Simulation summary

Crystal; Symmetry; System; Functional; Remark; ²⁷Al isotropic hyperfine coupling constant [MHz]; ²⁷Al anisotropic hyperfine constant b (A∥ = a + 2b) [MHz]
2H-aluminum nitride; -; substitutional germanium impurity at the aluminum site next to a nitrogen-site vacancy (Ge(Al)–V(N)), charge -3, spin 1/2, about Cs symmetry, nucleus: Al with 4 N at 1.83 to 2.02 Å, 2.77 Å from the atom with the most spin; r2SCAN on HSE06 geometries; the isotropic part lacks core polarization; -5.48; 0.21
alpha-alumina; R-3c; substitutional calcium impurity at the aluminum site next to an aluminum-site vacancy (Ca(Al)–V(Al)), charge -3, spin 1/2, about C1 symmetry, nucleus: Al with 6 O at 1.83 to 1.98 Å, 1.83 Å from the atom with the most spin; r2SCAN on HSE06 geometries; the isotropic part lacks core polarization; -22.7; 0.63